Calculated properties

Ni3Si (P63/mmc) was studied in HSE06 (remark: doubtful: it includes the strain energy of another functional's geometry), where its energy per atom referenced to the Pm-3m structure equals 29.40 meV atom⁻¹.
Ba2BiNbO6 (C2/m) was studied in PBEsol, where its electron effective mass equals 0.48 m₀.
Within PBEsol, Sr2CAs2ClBr (Cm) (-0.5% uniaxial strain along [010]) (remark: without LO-TO splitting) is found to have a highest phonon wavenumber at q = 0 (without LO–TO splitting) of 1096 cm-1.
O4V3 (I4/mmm) was studied in N12 (remark: doubtful), where its magnetic moment per atom equals 0.15 μB/atom.
Within PBEsol, pyrochlore Hf2Lu2O7 is found to have an atomic volume of 12.5 Å³ per atom.
IrMgMnZr (F-43m) was studied in r²SCAN, where its wavenumber of the lowest-lying optical phonon at the Brillouin zone centre (negative if imaginary) equals 109.3 cm-1.
Within OFR2, AlC2Hf5 (P-6m2) is found to have a calculated band gap of 0.00 eV.
AlB4N5 (I-4m2) was studied in HSE06, where its atomic volume equals 6.6 Å³ per atom.
Within PBEsol, CaCu2S4Si (I-42m) is found to have a formation energy of -0.89 eV per atom.
Within HSE06, In3NiPd2 (P-3m1) is found to have a single-crystal elastic constant C33 of 221.5 GPa, a single-crystal elastic constant C44 of 26.26 GPa, a ν_VRH of 0.381, an aggregate compressional wave velocity V_P of 4.154 km/s, an isotropic aggregate V_S of 1.821 km/s and a θ_D from the mean sound velocity of 239.2 K.
ordered In0.5Al0.5P0.25Sb0.75 (R3m) was studied in HSE06, where its formation energy equals -0.25 eV per atom.
Within PBEsol, Ga3RhSr (I4mm) is found to have a DOS within ~0.2 eV of E_F of 0.526 states/eV per atom, a G_VRH of 29.42 GPa, a polycrystalline Young's modulus (Hill) of 77.94 GPa, a single-crystal elastic constant C11 of 112.1 GPa, a single-crystal elastic constant C12 of 34.84 GPa and a single-crystal elastic constant C13 of 65.69 GPa.
Within HSE12, Ge2MgPtSr (I-4m2) is found to have an atomic volume of 20.4 Å³ per atom.
ordered In0.5Ga0.5S0.75Se0.25 (P3m1) was studied in PET-MAD-S 1.6+D3(BJ) (machine-learned potential), where its single-crystal elastic constant C44 equals 9.78 GPa and its ν_VRH equals 0.266.
BeHg2Se5Zn2 (I-4m2) (uniaxial [100] strain of +2.4%) was studied in PET-OMAD-S+D3(BJ) (machine-learned potential) (remark: without LO-TO splitting), where its highest phonon wavenumber at q = 0 (without LO–TO splitting) equals 476 cm-1.
Within HSE06+D3(BJ), Pt5Se6Te4 (P3m1) is found to have a single-crystal elastic constant C33 of 84.22 GPa, a single-crystal elastic constant C44 of 58.35 GPa and a ν_VRH of 0.254.
V2TaNbN4 (P3m1) was studied in SevenNet-l3i5 (machine-learned potential), where its G_VRH equals 39.01 GPa, its polycrystalline Young's modulus (Hill) equals 110.1 GPa, its single-crystal elastic constant C11 equals 257.7 GPa, its single-crystal elastic constant C12 equals 215.3 GPa, its single-crystal elastic constant C13 equals 147.5 GPa and its single-crystal elastic constant C33 equals 318.9 GPa.
Within PBEsol, CdClIO2PbSr (Cm) is found to have an isotropic aggregate V_S of 1.527 km/s and a θ_D from the mean sound velocity of 176.8 K.
Within MS-B86bl, InTa7 (Fm-3m) (at the lattice parameters of Zr7In) (remark: doubtful: the average over energy may be far from the value at the Fermi level itself, and can even change the other way) is found to have a DOS within ~0.2 eV of E_F of 1.373 states/eV per atom.
Within r2SCAN+rVV10, CsInS2 (R-3m) is found to have an atomic volume of 26.5 Å³ per atom.
Within r2SCAN+rVV10, Br6ScSnTl (P312) (uniaxial [1-100] strain of -0.75%) is found to have a strain energy of 0.038 meV atom⁻¹ and a uniaxial normal stress (compression negative) of -0.044 GPa.
Ca4MgTe5 (Immm) was studied in PBEsol, where its static ε_r equals 20.0.
Within LDA, NY2 (R-3m) is found to have a DOS within ~0.2 eV of E_F of 1.049 states/eV per atom.
LaMgY (I4mm) was studied in BEEF-vdW (remark: doubtful: the average over energy may be far from the value at the Fermi level itself, and can even change the other way), where its DOS within ~0.2 eV of E_F equals 1.363 states/eV per atom.
ordered CuIn0.5Ga0.5W2O8 (C2) was studied in DD-RSH-CAM, where its calculated band gap equals 3.19 eV.
ordered Hf0.5ZrTi0.5N (Pm) was studied in SevenNet-l3i5 (machine-learned potential), where its wavenumber of the lowest-lying optical phonon at the Brillouin zone centre (negative if imaginary) equals 35.73 cm-1.
F6InThTl (P-6) (ε_biax = +3% in the (0001) plane, all other strains zero) was studied in r²SCAN, where its wavenumber of the lowest-lying optical phonon at the Brillouin zone centre (negative if imaginary) equals -38.60 cm-1, its ε_∞ (isotropic average) equals 3.203 and its isotropically averaged refractive index n(λ → ∞) equals 1.790.
Within PBEsol, ordered Ga0.2Al0.8P0.8As0.2 (R3m) is found to have a harmonic mean of the directional hole effective masses of 0.329 m₀, a G_VRH of 45.48 GPa, a polycrystalline Young's modulus (Hill) of 115.4 GPa, a single-crystal elastic constant C11 of 152.6 GPa and a single-crystal elastic constant C12 of 53.02 GPa.
AuPb (P21/m) was studied in r²SCAN (remark: doubtful), where its average band velocity magnitude at E_F equals 9.706 10⁵ m/s.
Within PBEsol, Ir2LiZr (P4/mmm) is found to have a wavenumber of the lowest-lying optical phonon at the Brillouin zone centre (negative if imaginary) of 91.82 cm-1, a phonon-limited basal-plane resistivity at 300 K of 15.72 micro-ohm cm, a phonon resistivity ρ_ph parallel to c at T = 300 K of 25.15 micro-ohm cm, a total EPC strength λ of 0.502 and an electronic mean free path at T = 300 K of 7.020 nm.
Within MACE-MPA-0 (machine-learned potential), FeB-type TiSi (Pnma) is found to have an atomic volume of 14.7 Å³ per atom.
ordered Cs0.5Rb0.5PbBr3 (Pmn21) was studied in r2SCAN+rVV10 (remark: doubtful: it includes the strain energy of another functional's geometry), where its alloy formation enthalpy from the Pnma parent compounds CsPbBr3 and RbPbBr3 equals 0.114 meV atom⁻¹.